First-principles data

We ran DFT (PBEsol) on a hexagonal UCuGa(10-10) slab (No. 194) (15.8 Å thick) and found that its D(E) averaged from about 0.2 eV below to about 0.2 eV above EF is 1.598 states/eV per atom, its DOS spin polarization near EF is 41.67 % and its largest local magnetic moment (spin contribution) is 1.898 μB.